First-principles data

When orthorhombic InGaPAs (space group No. 25) (superlattice, 3/3 stacking) is calculated with DFT (PBEsol), the theoretical E_gap is 0.35 eV.

When a 2D form of ScSbSe2Te (bilayer, 0° twist, Te atop Sb) is calculated with DFT (r2SCAN) (remark: doubtful: the smearing may have much effect on the result), the electron affinity χ is 3.81 eV.

When a sheet of CoTe2 (two layers, parallel, Te over Te) is calculated with DFT (r2SCAN), the workfunction is 5.10 eV.

We ran HSE06@PBE on monoclinic RbNaH2O2 (space group No. 6) and found that its theoretical E_gap is 4.34 eV.

We ran SevenNet-0 (machine-learned potential) on GaAlSb2 (space group P-4m2) and found that its enthalpy of formation is -0.17 eV atom⁻¹.

When a sheet of AsSbSe2Te (two layers, parallel, Se over Se) is calculated with vdW-DF-cx (remark: doubtful), the electron affinity χ is 4.97 eV.

When rhombohedral In2GaAlO6 (space group No. 146) is calculated with vdW-DF-cx (remark: doubtful: it includes the strain energy of another functional's geometry), the enthalpy of formation is -2.14 eV atom⁻¹.

When tetragonal TiRu2Al (space group No. 123) is calculated with PW91, the theoretical E_gap is 0.00 eV.

We ran DFT (PBEsol) on rhombohedral Nb4CNO2 (space group No. 166) (superlattice, 1/1 stacking) and found that its density is 8.031 g cm⁻³, its avg. NN distance rNN is 2.174 angstrom, its lattice constant a is 3.190 angstrom, its length of lattice vector c is 30.24 angstrom, its average distance from C to its 6 nearest neighbors is 2.142 angstrom and its average distance from N to its 6 nearest neighbors is 2.119 angstrom.

When FeCoPtNi (space group Pmmm) is calculated with EAM (force field), the arithmetic mean of the Voigt and Reuss shear moduli is 51.75 GPa, the E_VRH is 142.0 GPa and the highest Γ-point phonon frequency of the simulation cell is 277.8 cm-1.

When monoclinic Sn2GeSiO8 (space group No. 6) is calculated with DFT (PBEsol), the enthalpy of formation is -1.91 eV atom⁻¹.

We ran DFT (r2SCAN) on orthorhombic Ti2W2CN (space group No. 44) and found that its cell volume per atom is 12.5 Å^3/atom.

We ran HSE06@PBE on rhombohedral HfSn3Se4S4 (space group No. 160) (superlattice, 1/1 stacking) and found that its theoretical E_gap is 0.92 eV.

We ran DFT (LDA) on a 2D form of SnSiCS (two monolayers in the same orientation, tin above tin) (remark: doubtful) and found that its ionisation energy is 3.70 eV.

When tetragonal AlInB2Sb4 (space group No. 115) (superlattice, 1/1 stacking) is calculated with RPBE (remark: doubtful: it includes the strain energy of another functional's geometry), the enthalpy of formation is 0.35 eV atom⁻¹.

When a 2D form of WSSe (bilayer, 0° twist, Se atop S) is calculated with vdW-DF (remark: doubtful), the ionisation energy is 5.96 eV.

When a 2D form of BiSbTe3 (two monolayers stacked with a 180° twist, tellurium above bismuth) is calculated with PBE+D3(BJ), the lattice constant a is 4.294 angstrom, the avg. NN distance rNN is 3.054 angstrom, the vertical height h between the lowest and highest atoms is 17.79 angstrom and the center-to-center interlayer distance is 10.29 angstrom.

When PdIrCo4Pt2 (space group P2/m) (1 + 1 superlattice) is calculated with SevenNet-0 (machine-learned potential), the arithmetic mean of the Voigt and Reuss shear moduli is 63.88 GPa and the E_VRH is 173.8 GPa.

When a 2D form of tungsten(IV) sulfide (WS2) is calculated with DFT (LDA), the theoretical smallest direct gap is 1.995 eV.

We ran DFT (LDA) on trigonal Mn2CoNiSi2 (space group No. 164) (superlattice, 2/2 stacking) and found that its magnetization M is 0.70 μ_B/atom.

When tetragonal NiPtFe2 (space group No. 123) (superlattice, 1/1 stacking) is calculated with PBEsol+SOC, the electronic density of states near the Fermi level (within about 0.4 eV) is 0.852 states/eV per atom and the highest spin magnetic moment among all atomic sites is 2.788 Bohr magnetons.

We ran DFT (PBE) on orthorhombic Nb2AsP (space group No. 31) (superlattice, 2/2 stacking) (remark: doubtful: it includes the strain energy of another functional's geometry) and found that its enthalpy of formation is -0.82 eV atom⁻¹.

When Pb2CSi (space group R3m) is calculated with DFT (PBEsol), the enthalpy of formation is 1.08 eV atom⁻¹.

When trigonal CoNiTe4 (space group No. 164) (superlattice, 2/2 stacking) is calculated with AM05, the cell volume per atom is 22.3 Å^3/atom.